Within HSE06 with spin–orbit coupling, conduction electrons in CuIn5Se4S4 (space group P-42m) is found to have a Seebeck coefficient at 300 K (doping 1e+18 per cm³) of -267 μV/K, a Seebeck coefficient at 300 K (doping 1e+19 per cm³) of -103 μV/K and a Seebeck coefficient at 300 K (doping 1e+20 per cm³) of -28 μV/K. Mobile holes (h⁺) in ordered InSe0.25S0.75 (space group Pmn21) was studied in r2SCAN with spin–orbit coupling (remark: The undoped crystal's own electrons and holes change the coefficient by 10 μV/K or more up to 10¹⁸ per cm³ at 900 K, and the second set's often at heavier doping and lower temperature too. Those values hang on the gap, and on giving electrons and holes the same relaxation time. r2SCAN usually makes a gap too narrow. HSE06 gives these bands a gap of 1.48 eV), where its Seebeck coefficient at 300 K (doping 1e+18 per cm³) equals 612 μV/K, its Seebeck coefficient at 300 K (doping 1e+19 per cm³) equals 415 μV/K, its Seebeck coefficient at 300 K (doping 1e+20 per cm³) equals 226 μV/K and its Seebeck coefficient at 300 K (doping 1e+21 per cm³) equals 82 μV/K. Conduction electrons in Sr6CaZr(BO3)6 (space group R-3) was studied in r2SCAN with spin–orbit coupling (remark: The electrons are so heavy that they may hop rather than move in bands, which the calculation assumes), where its Seebeck coefficient at 300 K (doping 1e+18 per cm³) equals -690 μV/K, its Seebeck coefficient at 300 K (doping 1e+19 per cm³) equals -492 μV/K, its Seebeck coefficient at 300 K (doping 1e+20 per cm³) equals -296 μV/K and its Seebeck coefficient at 300 K (doping 1e+21 per cm³) equals -117 μV/K. Within HSE06 with spin–orbit coupling, holes in PbVO3Cl (space group Pnma) is found to have a Seebeck coefficient at 300 K (doping 1e+18 per cm³) of 657 μV/K, a Seebeck coefficient at 300 K (doping 1e+19 per cm³) of 460 μV/K, a Seebeck coefficient at 300 K (doping 1e+20 per cm³) of 269 μV/K and a Seebeck coefficient at 300 K (doping 1e+21 per cm³) of 111 μV/K.